Computed values

With DFT-PBEsol, we obtain for Ni2PtRh(110) surface [P4mm] (t_film = 5.7 Å) (remark: doubtful) a net spin moment of 0.54 Bohr magnetons per atom.

Calculations on Bi8In7Hf [Imm2] (intermediate defect pair) with DFT-PBEsol yield a DOS near EF (about ±0.4 eV) of 0.444 states/eV per atom.